Simulation summary

Compound	Space group	System	Functional	Remark	Result
AlN	-	Li-for-Al substitution (LiAl), charge +1, spin 3/2, about C3v symmetry, nucleus: N with 3 Al at 1.89 to 1.92 Å and 1 Li at 2.09 Å, with the most spin, mean of 3 alike	HSE06 hybrid DFT	-	a_iso(¹⁴N) 6.19 MHz; ¹⁴N dipolar HFCC A_dip (A∥ = A_iso + 2A_dip) 11.2 MHz; ¹⁴N NQCC 5.42 MHz; quadrupole asymmetry parameter 0.01; spin density integrated over the atom's Voronoi cell 0.721 electrons; integrated s spin density inside the atomic PAW sphere 0.016 electrons
wurtzite GaN	P63mc	Ca on Ga's site next to Li on Ga's site, charge -2, spin 1/2, about Cs symmetry, nucleus: N with 4 Ga at 1.93 to 1.97 Å, 2.91 Å from the atom with the most spin, mean of 2 alike	r2SCAN on HSE06 geometries	in a test radical the isotropic part was over 25% off the all-electron value	a_iso(¹⁴N) 3.80 MHz; ¹⁴N dipolar HFCC A_dip (A∥ = A_iso + 2A_dip) 2.01 MHz